DFT results

gas-phase reaction La(NCO)3 → La(NCO)2 + NCO
functional: CCSD(T)//PBE0-D3(BJ)
remark: not checked against measurements
BDE at 298 K: 502.6 kJ mol⁻¹